DFT results

[r²SCAN] Al_Ga + H near the interface of amorphous HfO2 on amorphous InGa3Zn2O8, 1.1 Å into the amorphous InGa3Zn2O8 from interface 1 (remark: one site in one model; not checked against measurements): E_reaction (passivation, H2 reservoir) at EF = E_midgap of amorphous InGa3Zn2O8, negative for exothermic = -1.77 eV
[r²SCAN ΔSCF] amorphous In-Ga-Zn oxide (In:Ga:Zn = 4:2:3), hydroxyl's O at interstitial H (charge -1; with two electrons trapped on metals) (remark: a learned potential made the glass; most sites may ionize in a larger cell; some sites include a lasting rearrangement of the glass; most sites are probably less stable than at charge +1): O 1s binding energy shift scatter (1σ, 23 sites) = 0.39 eV